Simulation summary

With HSE06, we obtain for BeGa2O4 (#122) a theoretical bandgap of 4.8 eV.

With r2SCAN+rVV10, we obtain for Ce2N3H (#156) (nonmagnetic calculation) a formation enthalpy of -1.3 eV atom⁻¹.

With r2SCAN, we obtain for HoWO4Cl (#12) (remark: 4f moments left out) a net magnetic moment μ of 0.0 μB per atom.

Calculations on KNaTiO3 (#15) with r2SCAN yield a net magnetic moment μ of 0.0 μB per atom.

Calculations on TlBeAsS3 (Cmce) with r2SCAN+rVV10 yield a net magnetic moment μ of 0.0 μB per atom.

With r2SCAN+rVV10, we obtain for a P-on-S substitution (PS) in K3NbS4 (#62) an acceptor-related photoluminescence bandwidth (room temperature) of 0.39 eV.

With r2SCAN, we obtain for Li2RaBaH6 (#123) a hydrogenic donor ionization energy ED of 28.91 meV, an effective donor Bohr radius aD of 18.1 Å and an effective static dielectric constant seen by a point charge of 13.7.

Calculations on GdMnSi (P4/nmm) with a learned potential, on slabs that it relaxed and DFT didn't yield an average surface energy of the equilibrium crystal shape from slabs relaxed with a machine-learned potential rather than DFT of 1.42 J/m^2, an area fraction of the dominant facet family in the Wulff shape (MLIP-relaxed slabs, no DFT relaxation) of 32 %, a flatness of the equilibrium crystal shape from slabs relaxed with a machine-learning potential rather than DFT of 1.46, a Wulff shape elongation (MLIP-relaxed slabs, no DFT relaxation) of 1 and an ECS sphericity from MLFF-relaxed slabs without DFT relaxation of 0.91.

With r2SCAN, we obtain for SrMgPt (#62) a net magnetic moment μ of 0.0 μB per atom.

With r2SCAN+rVV10, we obtain for KAuTe (#194) a theoretical density of 6.64 g/cm^3, a signed distance to the hull of all other phases (positive above) of -46 meV/atom, a cohesive energy of 3.14 eV atom⁻¹ and a N(EF) of 0.02 per eV per atom.

Calculations on NaBOTe (#36) with r2SCAN+rVV10 yield a mean atomic volume of 22 Å³ per atom.

With ΔSCF with r2SCAN, we obtain for hBN with C on B(0,0) B(0,1) B(1,1) N(0,0) N(1,0) N(1,1) at (−1, −1)% strain a triplet level above the ground state of 1.35 eV.

Calculations on a (311)-oriented rock-salt mercury polonide surface with r2SCAN+rVV10 yield an E_surf of 0.4 J/m^2.

Calculations on Rh3Cd2Ge (#164) with r2SCAN yield a net magnetic moment μ of 0.0 μB per atom.

Calculations on NaAcSe2 (#166) with HSE06 yield a theoretical direct gap Eg^dir of 3.59 eV.

With r2SCAN, we obtain for PrCoSb2 (#129) a mean atomic volume of 24 Å³ per atom.

With r2SCAN+rVV10, we obtain for Be2Al3As3I4 (#113) a mean atomic volume of 27 Å³ per atom.

Calculations on GaAs with 45% AlAs, doped with 10^19.7 cm⁻³ Zn, grown at 900 °C with anion share 0.7 with VASP (PBEsol with hybrid band edges) (remark: in holes, at the solubility limit) yield a log10 of the doping limit per cubic centimeter of 19.75.

With RPBE, we obtain for a (001)-oriented LaCoSi surface (#129) a RPBE adsorption energy of N of -0.81 eV.

With r2SCAN+rVV10, we obtain for copper(I) iodide (#55) a formation enthalpy of -0.2 eV atom⁻¹. Measurements on CuI (marshite, F-43m) find a formation enthalpy of -67.8 kJ/mol (298 K).

Calculations on Na2Ca3S4 (R-3m) with r2SCAN yield a mean atomic volume of 23 Å³ per atom.

Calculations on a Σ5(310) Au bicrystal with B at the boundary with our DFT code (PBE) yield a grain boundary formation energy of 0.033 J/m^2, a work of separation of 1.55 J/m^2, a segregation energy of the most weakly bound solute of -0.638 eV and a grain boundary expansion of 0.620 Å.

With r2SCAN+rVV10, we obtain for uranyl bromide (#53) a net magnetic moment μ of 0.0 μB per atom.

Calculations on the NV⁻ defect in a diamond lattice with r2SCAN with broken-symmetry determinants yield an E_singlet − E_triplet of 0.29 eV.

Calculations on the (101) surface of LaPt2Sn2 (P4/nmm) with r2SCAN yield an E_surf of 1.1 J/m^2.

With r2SCAN, we obtain for YAl3C3 (R3m) a formation enthalpy of -0.4 eV atom⁻¹.

Calculations on cesium dichloroiodide (#166) with r2SCAN yield a high-frequency dielectric constant ε∞ (r2SCAN) of 3.36.

With r2SCAN+rVV10, we obtain for a (331)-oriented PdTl2 surface (#225) a workfunction of 4.0 eV.

With rev-vdW-DF2, we obtain for InTe3 (P-3m1) a formation enthalpy of -0.1 eV atom⁻¹.

With r2SCAN, we obtain for the (211) surface of BiPdTe (P213) an E_surf of 0.6 J/m^2.

With r2SCAN+rVV10, we obtain for ZnBeS2 (#26) (nonmagnetic calculation) a formation enthalpy of -1.1 eV atom⁻¹.

Calculations on LaPtSb (#194) with r2SCAN yield a theoretical density of 9.87 g/cm^3, a signed distance to the hull of all other phases (positive above) of -94 meV/atom, a cohesive energy of 5.39 eV atom⁻¹ and a N(EF) of 0.26 per eV per atom.